According to HSE06, tetragonal TaTl₂SBr₅ [I4mm, No. 107] has a theoretical E_gap of 2.7 eV.
At the PBEsol level, MgLa2VO6 [R-3] shows an average DOS within approximately ±0.2 eV of the Fermi level of 0.460 states/eV per atom, a spin polarisation of the electronic states near the Fermi level of 100 % and a maximum site-projected spin moment of 0.910 Bohr magnetons.
According to r2SCAN+SOC, hexagonal intermetallic BaRh₃Zn₂ [P6/mmm, No. 191] has a theoretical E_gap of 0.0 eV.
At the HSE06 level, hexagonal RbPbAs (rubidium lead arsenide) [P6₃mc, No. 186] shows a theoretical E_gap of 0.6 eV.
According to r2SCAN+D3(BJ), triclinic Li₂HAsS₄ [P1, No. 1] (remark: doubtful: it includes the strain energy of another functional's geometry) has a ΔE_f of -0.7 eV atom⁻¹.
According to PBEsol+D3(BJ), SiCl4 [I-43m] (at 1.5 GPa) has an average volume per atom of 26 Å^3/atom.
According to PBEsol, hexagonal intermetallic YRu₃AlBi [P6̄m2, No. 187] has a net magnetization of 0.1 μB per atom.
At the PBEsol level, monoclinic BaCaZnSe₃ (barium calcium zinc selenide) [P2₁/m, No. 11] shows a theoretical E_gap of 1.7 eV.
According to mBEEF, tetragonal Sc₄In₃N₇ (scandium indium nitride) [I4/mmm, No. 139] (under 3 GPa) has a CBM effective mass of 0.37 m₀.
At the SevenNet-0 (machine-learned potential) level, trigonal intermetallic NbMn₈Fe₃ [P3m1, No. 156] shows a bulk modulus B_0 of 112 GPa.
According to HSE06, Ni6AlSe2 [I4mm] has a theoretical E_gap of 0.0 eV.
According to PBEsol, hexagonal titanium dioxide (TiO₂) [P6₃/mmc, No. 194] has a CBM effective mass of 0.99 m₀. When TiO2 (anatase, I41/amd) is measured, the electron mass is 1 m_e (approximate).